First-principles data

MgTi2O4 in R3m, rhombohedral, wavelength: 555, thickness: 200 by r2SCAN, for the best-conducting or the mean polarisation (remark: above a zero of ε1 at 0.41 eV that is too damped to count) => lowest plasmon energy (best-conducting or mean polarization) 1.85 eV
Na3PtIn in P-6m2, hexagonal by r2SCAN, for the best-conducting or the mean polarisation => lowest plasmon energy (best-conducting or mean polarization) 6.71 eV
Ba7Bi8O24 in R32, rhombohedral by r2SCAN, for the best-conducting or the mean polarisation => lowest plasmon energy (best-conducting or mean polarization) 1.70 eV
Pa2Fe3Co in R-3m by r2SCAN, for the best-conducting or the mean polarisation (remark: above a zero of ε1 at 0.31 eV that is too damped to count) => lowest plasmon energy (best-conducting or mean polarization) 15.66 eV
NaBa3O2 in Pmmn, orthorhombic, wavelength: 633, thickness: 10 by r2SCAN, for the best-conducting or the mean polarisation => lowest plasmon energy (best-conducting or mean polarization) 2.56 eV
CuSn2S4 in Fd-3m, cubic by r2SCAN+rVV10, for the best-conducting or the mean polarisation => lowest plasmon energy (best-conducting or mean polarization) 1.04 eV